Simulation summary

Formula, System, Method, Remark, Reaction energy of the conversion [eV]
clean Cu₂O(111) surface, "reaction Cu* + ZrCl4(g) → [1 Zr in Cu's place, with 3 Cl adsorbed]* + CuCl(g) at a top Cu atom (originally bonded to 1 O), 1.24 nm² surface cell", r²SCAN+rVV10, not checked against measurements; a state may be metastable, -1.41
bare hexagonal La2O3(0001), "reaction La* + BF3(g) → [1 B in La's place]* + LaF3(g) at a top La atom (originally bonded to 6 O), 1.20 nm² cell", rev-vdW-DF2//r²SCAN+rVV10, not checked against measurements, 1.40
pristine rutile GeO₂(110), "reaction Ge* + 2 AlCl3(g) → [2 Al in Ge's place, with 2 Cl adsorbed]* + GeCl4(g) at a top Ge atom (originally bonded to 5 O), 1.43 nm² surface cell", ωB97M-V//r²SCAN+rVV10, not checked against measurements; sensitive to the slab's thickness; the new atom lies far from the old one's site, -4.98
clean CaO(100) surface, "reaction Ca* + ZrCl4(g) → [1 Zr in Ca's place, with 2 Cl adsorbed]* + CaCl2(g) at a top Ca atom (originally bonded to 5 O), 1.37 nm² surface cell", rev-vdW-DF2//r²SCAN+rVV10, not checked against measurements, -1.93
clean CuO(111) surface, "reaction Cu* + BF3(g) → [1 B in Cu's place, with 1 F adsorbed]* + CuF2(g) at a top Cu atom (originally bonded to 3 O), 1.39 nm² surface cell", rev-vdW-DF2//r²SCAN+rVV10, not checked against measurements; its electronic state is in doubt; r2SCAN+rVV10 distorts this crystal's cell, 3.15